Computed values

At the DFT (PBE) level, Mg4ZnO5 (I4/mmm) shows a V/N of 9.7 Å^3/atom. According to GFN1-xTB (tight binding), bcc Nb has a speed of sound (longitudinal, polycrystalline) of 4.262 km/s, an isotropic aggregate V_S of 2.108 km/s and a Debye temperature Θ_D from the average sound velocity of 263.5 K. In the lab, Nb (Im-3m) shows a longitudinal speed of sound of 4.92 km/s (polycrystal, 293 K), a transverse speed of sound of 2100 m/s (bcc) and a Debye temperature of 277 K (from elastic constants, T to 0 K). According to DFT (PBEsol), body-centered cubic Ti has a D_calc of 4.818 g/cm3, a mean nearest-neighbour distance of 2.778 Å, a unit-cell edge length a of 3.207 Å and a ⟨d⟩ from the Ti site to its 8 NNs of 2.778 Å. As measured, it has a density of 4.35 g/cm³ (β, bcc, high-temperature phase) and a = 3.32 Å (β, bcc, above 880 C). At the vdW-DF level, tetragonal BaTiO3 (P4mm) shows a computed minimum direct energy gap of 2.355 eV. When it is measured, the smallest direct gap is 3.05 eV (tetragonal, single crystal, 298 K, from k^2 extrapolation, optical absorption edge). At the r2SCAN meta-GGA level, α-Fe shows a density of states N(E) averaged over approximately E_F ± 0.2 eV of 0.737 states/eV per atom, a mean carrier speed at the Fermi energy of 4.465 10⁵ m/s, a spin polarisation near the Fermi level of -66.54 %, a Voigt–Reuss–Hill shear modulus of 66.54 GPa, a modulus of elasticity (Hill average) of 176.0 GPa and a C11 of 215.7 GPa. Experiment gives it a shear modulus of 80 GPa (99.9+% purity), a Young's modulus of 210 GPa (welded) and a C11 of 237 GPa (α, bcc, single crystal, 298 K). At the CHGNet 0.3.0 (machine-learned potential) level, Na3Ag2 (P4/mmm) (at 4 GPa) shows a V/N of 21.5 Å^3/atom. At the DFT (PBEsol) level, Br₃In₆N (Fm-3m) shows a V/N of 31.3 Å^3/atom. At the DFT (PBE) level, NbO₈Ti₃ (C222) ((001) biaxial strain, ε = -0.5%) shows a total magnetic moment per atom of 0.03 μB/atom.